Simulation summary

Crystal	Space group	Case	Functional	Result
Sb4Se3S3	Pmc2_1	-	HSE06+D3	average volume per atom 24 A^3/atom
V(PO4)F	C2/c	-	r2SCAN+rVV10, quasi-harmonic to first order	linear thermal expansivity α averaged from 300 K to 1000 K using the r2SCAN meta-GGA 7.3 ppm/K; isochoric temperature derivative of pressure at room temperature from r2SCAN 1.10 MPa/K; average Grüneisen parameter at room temperature from dispersion-corrected r2SCAN 0.455; average linear CTE at room temperature (r2SCAN) 5.8 ppm/K
KBaGdMo3O12	Cc	-	r2SCAN+U, with HSE06's ε∞	static relative permittivity 10
MgZr5Ru6	P-3m1	(10-10) surface	r2SCAN	surface energy 2.5 J/m2
Ca3Nb4O12F2	R-3m	(10-17) facet	r2SCAN	surface energy 1.0 J/m2
Pr2Co2GaC	Immm	-	Meep, on r2SCAN	dense-line contrast of the mask 94.3 %; mask ΔBF between two pitches 9.5 nm
Ca2MgCl6	C2/m	-	r2SCAN+U+rVV10	average volume per atom 26 A^3/atom
kotulskite (PdTe)	-	wavelength: 633, thickness: 10	PBEsol	yellowness (b*) 14; chroma √(a*² + b*²) 15; solar absorptance of a flat surface 26 %; light transmittance τv of a layer of thickness 10 nm under daylight illumination 35 %; width of the photon-energy interval showing hyperbolic behaviour 0.00 eV; reflectance difference between polarizations at 633 nm 10 points
Sc4Ga2O	I4/mmm	-	r2SCAN	formation energy per atom -1.3 eV/atom
SbPS4	P-1	-	HSE06, with r2SCAN's spin-orbit correction	theoretical photodiode Eg 2.70 eV
Ho3CuGeS7	P63	-	r2SCAN	average volume per atom 20 A^3/atom
Zr3TiO8	Fmm2	-	HSE06	formation energy per atom -3.5 eV/atom
BaW2O6	C2/m	-	HSE06	formation energy per atom -2.4 eV/atom
Cs2WSe4	Pnma	-	r2SCAN+rVV10	formation energy per atom -1.0 eV/atom
CsHoTe2	P6_3/mmc	(10-10) facet	r2SCAN+rVV10	surface energy 0.5 J/m2
Sr4OF6	P42/nmc	-	r2SCAN	r2SCAN-BTE κl ∥ a at room temperature 5.30 W m-1 K-1; lattice contribution to the thermal conductivity along b at room temperature (Boltzmann transport, r2SCAN meta-GGA) 5.30 W m-1 K-1; lattice contribution to the c-axis thermal conductivity at room temperature from Boltzmann transport theory at the r2SCAN level 4.93 W m-1 K-1; mean free path above which phonons carry half of the heat at room temperature (Boltzmann transport, r²SCAN) 34.6 nm; κL (avg., isotopically pure, 300 K, r2SCAN-BTE) 5.20 W m-1 K-1; four-phonon scattering rate of heat-carrying phonons normalized to their total rate at room temperature (Boltzmann equation, r2SCAN functional) 6.0 %
ZnGaAlO4	Imma	-	HSE06	largest principal value of the lattice thermal conductivity tensor at room temperature (HSE06, phonon BTE) 24.40 W m-1 K-1
Mg3ZnO4	Pmn2_1	(230) facet	r2SCAN+rVV10	surface energy 1.6 J/m2
La3Ge2Cl	C2/m	(131) surface	r2SCAN	surface energy 0.6 J/m2
CaLaSi4	I-4m2	-	r2SCAN	electrical resistivity due to phonon scattering at room temperature in the direction of highest conductivity, calculated with r²SCAN 21.79 micro-ohm cm
Y2PdSe	Cmcm	-	r2SCAN+rVV10	ωp,a 3.63 eV; intraband plasma frequency for b-axis polarisation 1.75 eV; plasma frequency ωp along c 3.42 eV; ωp (maximum over directions) 3.63 eV
CuCd2GaTe4	I-42m	-	HSE06	theoretical band gap 1.3 eV
YCo2Ge2	I4/mmm	-	r2SCAN+rVV10	crystal density 7.48 g/cm³; energy relative to competing phases -65 meV per atom; cohesion energy 5.07 eV/atom; electronic density of states at the Fermi level N(EF) 0.48 per eV per atom
Zn2PN3	Cmc2_1	temperature: 300, mass of: Zn, mass: 24.3	Boltzmann equation in r2SCAN, with Zn's mass set to 24.3	orientation-averaged phonon thermal conductivity at room temperature from the Boltzmann transport equation using r²SCAN and a modified mass for one element 42.26 W m-1 K-1; lattice thermal conductivity along the most conductive direction at room temperature (BTE, r2SCAN, atomic mass of one element changed) 48.17 W m-1 K-1; lattice thermal conductivity along the least conductive direction at room temperature (BTE, r2SCAN, one element's atomic mass modified) 39.27 W m-1 K-1; lattice thermal conductivity anisotropy κ_max/κ_min at room temperature with one element's mass changed (BTE, r2SCAN) 1.23; orientationally averaged lattice thermal conductivity κl at room temperature with monoisotopic elements and mass substitution on one species (Peierls–Boltzmann equation, r2SCAN) 43.05 W m-1 K-1; mean fractional linewidth ⟨Γ/ω⟩ at room temperature from the phonon BTE (r2SCAN, one element assigned a different mass) 0.85 %
TaZnAl	Cmcm	(101) facet	r2SCAN	WF 4.3 eV
schafarzikite-type ZnSb2O4	-	-	G0W0@r2SCAN	minimum vertical gap from one-shot GW before the excitonic correction 4.24 eV
2H-NbSe2	P63/mmc	-	Meep, on r2SCAN	wire-grid PER at 365 nm 18.3 dB; optical transmission through the wire-grid polarizer (WGP) at 365 nm 72 %
Cu2CdSiTe2S2	Fmm2	-	r2SCAN	r2SCAN-BTE κl ∥ a at room temperature 2.72 W m-1 K-1; lattice contribution to the thermal conductivity along b at room temperature (Boltzmann transport, r2SCAN meta-GGA) 2.46 W m-1 K-1; lattice contribution to the c-axis thermal conductivity at room temperature from Boltzmann transport theory at the r2SCAN level 2.00 W m-1 K-1; mean free path above which phonons carry half of the heat at room temperature (Boltzmann transport, r²SCAN) 68.9 nm; κL (avg., isotopically pure, 300 K, r2SCAN-BTE) 2.42 W m-1 K-1; four-phonon scattering rate of heat-carrying phonons normalized to their total rate at room temperature (Boltzmann equation, r2SCAN functional) 15.6 %
Au5Cd8	I-42m	spin polarisation off	r2SCAN	average volume per atom 20 A^3/atom
Y4BS3	Cmmm	-	r2SCAN	shear modulus of elasticity 64 GPa; E-modulus 155 GPa
La2CrO6	C2/c	-	Boltzmann equation in r2SCAN	wave-like tunneling fraction of the lattice thermal conductivity at room temperature from the Boltzmann transport equation with r2SCAN 18.22 %; κL anisotropy (max/min) at room temperature from the r²SCAN phonon BTE 1.91; lattice thermal conductivity along the least conductive direction at room temperature (r2SCAN) 1.38 W m-1 K-1; average relative linewidth ⟨Γ/ω⟩ at room temperature from the r2SCAN phonon Boltzmann equation 3.87 %; lattice thermal conductivity (κxx + κyy + κzz)/3 at room temperature (r2SCAN, BTE) 2.12 W m-1 K-1
ZrSiO4	I41/amd	-	r2SCAN	r2SCAN-BTE κl ∥ a at 600 K 9.58 W m-1 K-1; lattice contribution to the thermal conductivity along b at 600 K (Boltzmann transport, r2SCAN meta-GGA) 9.58 W m-1 K-1; lattice contribution to the c-axis thermal conductivity at 600 K from Boltzmann transport theory at the r2SCAN level 11.40 W m-1 K-1; mean free path above which phonons carry half of the heat at 600 K (Boltzmann transport, r²SCAN) 20.9 nm; κL (avg., isotopically pure, 600 K, r2SCAN-BTE) 10.28 W m-1 K-1; four-phonon scattering rate of heat-carrying phonons normalized to their total rate at 600 K (Boltzmann equation, r2SCAN functional) 9.0 %